DFT results

BaMn2PAs (I4mm), (100) surface, 5.7 Å film / r2SCAN meta-GGA / theoretical E_g: 0.00 eV
Ni2AuIn (P6mm), (10-10) surface, 14.6 Å film / r2SCAN meta-GGA / specific surface energy: 1.27 J m⁻²
AgCu6(110) (Immm), 6.3 Å film / r2SCAN meta-GGA / specific surface energy: 1.39 J m⁻²
Sc4MoWO12 (Amm2) / HSE06 hybrid DFT / volume: 12.2 Å³/atom
K4Ag2SbBi (Amm2) / DFT (PBEsol) / mass density: 4.302 g/cm^3 / mean nearest-neighbor separation: 3.138 Å / a: 6.237 Å / b: 10.52 Å / lattice constant c: 8.270 Å / mean nearest-neighbour (NN) distance of potassium for a coordination number of 15: 3.886 Å
Ba2CuN2(100) (I4/mmm), 6.0 Å film / TASK / electronic density of states near the Fermi level (within about 0.2 eV): 0.506 states/eV per atom
Ti4In2C (I41/amd) / r2SCAN+rVV10 / ΔH_f: -0.55 eV/atom
RhZnSb (F-43m), neutral Zn vacancy, 24-atom cell / r2SCAN+rVV10+SOC / electronic density of states near the Fermi level (within about 0.4 eV): 0.526 states/eV per atom
MgMnP(100) (P4/nmm), 7.4 Å film / HSE06 hybrid DFT / magnetization M: 1.25 Bohr magnetons per atom
SZO (SrZrO3) (C2/m), neutral Zr vacancy defect, 40-atom cell / HSE06 hybrid DFT / theoretical largest energy gap near the Fermi level: 2.767 eV / theoretical energy gap between occupied and unoccupied states: 0.698 eV / net spin magnetization integrated over the cell: 4 Bohr magnetons / largest single-site spin moment (m_max): 0.920 Bohr magnetons
NaMg2AlS4 (I-42m), (100) surface, 9.0 Å film / HISS / E_vac − E_VBM: 7.03 eV
Ti5TaIr2 (P-4m2), neutral Ir-on-Ti antisite defect (site 1 of 2), 32-atom cell / r2SCAN+rVV10 / electronic density of states near the Fermi level (within about 0.4 eV): 0.992 states/eV per atom